Computed values

Task: estimate the r2SCAN+rVV10 result for Bi<sub>2</sub>Y (I4/mcm, tetragonal).
Answer: real relative permittivity (n² − k²) at 633 nm 2.2 and ε<sub>2</sub> at 633 nm 16

Task: estimate the DFT-r2SCAN result for AlZn<sub>2</sub>Y<sub>3</sub> (P4/mmm, tetragonal).
Answer: real relative permittivity (n² − k²) at 633 nm 2.4 and ε<sub>2</sub> at 633 nm 23

Q: What does DFT-r2SCAN give for Pt2AgZn6 (C2/m)?
A: The real relative permittivity (n² − k²) at 633 nm is -12 and the ε<sub>2</sub> at 633 nm is 16.

Task: estimate the DFT-r2SCAN result for PdIrB (Fdd2, orthorhombic).
Answer: real relative permittivity (n² − k²) at 633 nm -0.56 and ε<sub>2</sub> at 633 nm 18

Task: estimate the DFT-r2SCAN result for Ga<sub>2</sub>Y<sub>4</sub>Ge<sub>5</sub> (P2/m, monoclinic).
Answer: real relative permittivity (n² − k²) at 633 nm -1.7 and ε<sub>2</sub> at 633 nm 26

Q: What does DFT-r2SCAN give for Pt<sub>4</sub>RhRu<sub>4</sub> (I4/mmm, tetragonal)?
A: The real relative permittivity (n² − k²) at 633 nm is -36 and the ε<sub>2</sub> at 633 nm is 40.

Q: What does DFT-r2SCAN give for Sn<sub>2</sub>TiHf<sub>3</sub>C<sub>2</sub> (P3m1, trigonal)?
A: The real relative permittivity (n² − k²) at 633 nm is 4.3 and the ε<sub>2</sub> at 633 nm is 16.

Q: What does DFT-r2SCAN give for AlCuCaSi<sub>2</sub> (I-4m2, tetragonal)?
A: The real relative permittivity (n² − k²) at 633 nm is 14 and the ε<sub>2</sub> at 633 nm is 18.

Q: What does DFT-r2SCAN give for ordered Ga<sub>0.5</sub>Al<sub>0.5</sub>O (R-3m, rhombohedral)?
A: The real relative permittivity (n² − k²) at 633 nm is 12 and the ε<sub>2</sub> at 633 nm is 11.

Task: estimate the DFT-r2SCAN result for Al<sub>3</sub>Cu<sub>2</sub>Ca (Cmcm, orthorhombic).
Answer: real relative permittivity (n² − k²) at 633 nm 2.9 and ε<sub>2</sub> at 633 nm 31

Q: What does DFT-r2SCAN give for Zn<sub>3</sub>PtLa (Cmcm, orthorhombic)?
A: The real relative permittivity (n² − k²) at 633 nm is -9.3 and the ε<sub>2</sub> at 633 nm is 20.

Task: estimate the DFT-r2SCAN result for Zn<sub>3</sub>Pd<sub>2</sub>Hf<sub>3</sub> (P-62m, hexagonal).
Answer: real relative permittivity (n² − k²) at 633 nm -7.1 and ε<sub>2</sub> at 633 nm 22

Task: estimate the DFT-r2SCAN result for Zn<sub>3</sub>Ag<sub>4</sub>Mg<sub>4</sub> (I4/mmm, tetragonal).
Answer: real relative permittivity (n² − k²) at 633 nm -17 and ε<sub>2</sub> at 633 nm 21

Q: What does DFT-r2SCAN give for V<sub>3</sub>Nb<sub>2</sub>Si (R-3m, rhombohedral)?
A: The real relative permittivity (n² − k²) at 633 nm is 1.5 and the ε<sub>2</sub> at 633 nm is 35.

Q: What does DFT-r2SCAN give for AuNb<sub>3</sub>Ta<sub>2</sub> (P4/mmm, tetragonal)?
A: The real relative permittivity (n² − k²) at 633 nm is -5.5 and the ε<sub>2</sub> at 633 nm is 19.

Q: What does r2SCAN+U give for NiAsO2 (R-3m)?
A: The real relative permittivity (n² − k²) at 633 nm is -4.8 and the ε<sub>2</sub> at 633 nm is 7.9.

Task: estimate the DFT-r2SCAN result for Ni<sub>5</sub>Ca<sub>2</sub>Si<sub>4</sub> (Fmmm, orthorhombic).
Answer: real relative permittivity (n² − k²) at 633 nm -2.1 and ε<sub>2</sub> at 633 nm 10

Task: estimate the DFT-r2SCAN result for Y2PtZn (Fm-3m).
Answer: real relative permittivity (n² − k²) at 633 nm -3.7 and ε<sub>2</sub> at 633 nm 7.1

Q: What does DFT-r2SCAN give for Nb<sub>2</sub>BP (P6<sub>3</sub>/mmc, hexagonal)?
A: The real relative permittivity (n² − k²) at 633 nm is 2.9 and the ε<sub>2</sub> at 633 nm is 16.

Q: What does DFT-r2SCAN give for TiCu2P (I41/amd)?
A: The real relative permittivity (n² − k²) at 633 nm is 2.7 and the ε<sub>2</sub> at 633 nm is 22.

Task: estimate the DFT-r2SCAN result for Fe2NbGa (P4/mmm).
Answer: real relative permittivity (n² − k²) at 633 nm 5.8 and ε<sub>2</sub> at 633 nm 31

Q: What does DFT-r2SCAN give for Rh<sub>5</sub>Ti<sub>3</sub> (Cmmm, orthorhombic)?
A: The real relative permittivity (n² − k²) at 633 nm is 9.4 and the ε<sub>2</sub> at 633 nm is 30.

Q: What does DFT-r2SCAN give for RuMoNb<sub>4</sub> (P4/mmm, tetragonal)?
A: The real relative permittivity (n² − k²) at 633 nm is -0.85 and the ε<sub>2</sub> at 633 nm is 34.

Task: estimate the DFT-r2SCAN result for Co<sub>2</sub>ScSiC (Cmcm, orthorhombic).
Answer: real relative permittivity (n² − k²) at 633 nm 2.1 and ε<sub>2</sub> at 633 nm 22

Task: estimate the DFT-r2SCAN result for Ni<sub>4</sub>LaCaGe<sub>4</sub> (P4/mmm, tetragonal).
Answer: real relative permittivity (n² − k²) at 633 nm 1.5 and ε<sub>2</sub> at 633 nm 11

Q: What does DFT-r2SCAN give for AuPd<sub>8</sub>P<sub>2</sub> (C2/m, monoclinic)?
A: The real relative permittivity (n² − k²) at 633 nm is -4.1 and the ε<sub>2</sub> at 633 nm is 18.

Task: estimate the DFT-r2SCAN result for Ga<sub>2</sub>NiTi<sub>3</sub>C (Fd-3m, cubic).
Answer: real relative permittivity (n² − k²) at 633 nm 0.42 and ε<sub>2</sub> at 633 nm 19

Task: estimate the DFT-r2SCAN result for Ni<sub>4</sub>La<sub>3</sub>Si<sub>4</sub> (Immm, orthorhombic).
Answer: real relative permittivity (n² − k²) at 633 nm 0.80 and ε<sub>2</sub> at 633 nm 12

Task: estimate the DFT-r2SCAN result for ScPdGa2 (Cmcm).
Answer: real relative permittivity (n² − k²) at 633 nm -0.70 and ε<sub>2</sub> at 633 nm 20

Task: estimate the DFT-r2SCAN result for PdRhLa<sub>2</sub>Ge<sub>4</sub> (Amm2, orthorhombic).
Answer: real relative permittivity (n² − k²) at 633 nm 0.86 and ε<sub>2</sub> at 633 nm 13

Task: estimate the DFT-r2SCAN result for AgPd<sub>7</sub>Se<sub>2</sub> (I4/mmm, tetragonal).
Answer: real relative permittivity (n² − k²) at 633 nm -3.5 and ε<sub>2</sub> at 633 nm 21

Q: What does DFT-r2SCAN give for Ir<sub>7</sub>Rh<sub>2</sub>Y<sub>3</sub> (R-3m, rhombohedral)?
A: The real relative permittivity (n² − k²) at 633 nm is -7.9 and the ε<sub>2</sub> at 633 nm is 30.